Calculated properties

compound; space group; case; functional; remark; result; experiment
Ca2Pd6Sb3; P31m; In substituting for Sb, 1 in 9; PET-OMAD-S (machine-learned potential); -; substitution energy 0.64 eV; -
Al2AgCo; #164; -; PET-OMat-S (machine-learned potential); -; bulk modulus 103 GPa; -
Ga3AuLa3Ge2; #157; Au-site Hg (Hg_{Au}), 1/6 substitution; PBEsol; -; substitution energy 0.84 eV; -
TiGeTe4; #36; freestanding sheet, 2 monolayers; r2SCAN+D3(BJ); doubtful; hole mass (harmonic mean over directions) 0.667 m_e; -
CuTa2O6 (copper(II) tantalate); #2; (100) surface, d_slab = 10.9 Å; HSEsol; not the ground state; magnetic moment 0.11 μB/atom; -
hexagonal cesium vanadium trichloride; -; -; PBEsol+DMFT; not the ground state; "largest lasting moment of a d shell in the paramagnet 2.950 μB; largest instantaneous moment of a d shell 3.026 μB"; -
Zn2Pd9V; #123; neutral vacant vanadium site (Va_{V}), supercell of 48 atoms; HSE06; -; density of states within about 0.4 eV of the Fermi level 0.683 states/eV per atom; -
Ir7Ru9; #156; Ru-site Au (Au_{Ru}) (site 8 of 9), 11.1% Au-doped; HSE06; -; density of states within about 0.4 eV of the Fermi level 0.694 states/eV per atom; -
Ti5NbC6; #10; neutral vacant C site (Va_{C}) (site 1 of 4), supercell of 24 atoms; TM; -; density of states within about 0.4 eV of the Fermi level 0.276 states/eV per atom; -
Bi3Te4; #166; freestanding sheet, layer number N = 1; r2SCAN+D4+SOC; -; work function 4.62 eV; -
Hf15Te11Br; #8; -; r²SCAN; -; density of states within about 0.4 eV of the Fermi level 0.519 states/eV per atom; -
Ni2Sr3BaO8; #38; -; HSE06; -; largest spin moment on one atom 0.184 μB; -
Al4Sc3YN8; #8; neutral vacant Sc site (Va_{Sc}) (site 3 of 3), 64-atom cell, μi = μi(pure element); r²SCAN; -; formation energy 9.03 eV; -
TaRu3B; Pm-3m; neutral Ta interstitial, 40-atom cell, from the pure elements; PET-OMat-S (machine-learned potential); -; formation energy 4.83 eV; -
BiSb2GaTe6; #8; -; rVV10; doubtful: the average over energy may be far from the value at the Fermi level itself, and can even change the other way; density of states within about 0.4 eV of the Fermi level 0.350 states/eV per atom; -
NbMoWSe6; Cm; -; r2SCAN+D3(BJ); -; "density 7.499 g/cm³; mean distance to the nearest neighbour 2.534 Å; lattice constant a 12.89 Å; lattice constant b 3.363 Å; lattice constant c 10.07 Å; β of the conventional cell 120.8 °"; -
AgNa2AsS4; #31; -; PBEsol; -; "onset of strong absorption (10 per μm) 1.975 eV; reflectance at 589 nm 26.07 %; refractive index at 589 nm 2.875; refractive index at 193 nm 2.438; extinction coefficient at 193 nm 1.344"; -
Cu3YMg3; #176; (0001) surface, d_slab = 4.4 Å; LDA; -; density of states within about 0.2 eV of the Fermi level 0.719 states/eV per atom; -
Sn2In3PdCa3; #189; -; HSE03; -; calculated band gap 0.00 eV; -
SiC (silicon carbide); #8; (010) surface, d_slab = 7.4 Å; PBEsol; -; surface energy 1.28 J/m2; SiC (hexagonal, P63mc): mean surface energy 3 J/m²
BiSr8Sb3O2; #38; -; HSE06; doubtful: a reported test of magnetic order or of stability may not show what is said of it; calculated band gap 1.57 eV; -
ReNbS4; #2; freestanding sheet, 2 monolayers; MVS; -; electron affinity 6.11 eV; -
InNi4U; #216; In-site Pb (Pb_{In}), 1/4 substitution; OFR2; doubtful: it includes the strain energy of another functional's geometry; substitution energy 0.69 eV; -
Al2VTi; #139; -; r²SCAN; -; formation energy -0.37 eV/atom; -